Simulation summary

With DFT (r2SCAN), we obtain for fcc Cu Σ5 (210)[001] symmetric tilt grain boundary with W segregant (sitting substitutionally on Cu positions, solute excess counted as 7.0 solute atoms per nm²) a shortest W–Cu interatomic distance of 2.66 Å, a Bader charge of the W solute of 0.70 e and an increase in normal expansion over the pure, solute-free grain boundary of 0.24 Å.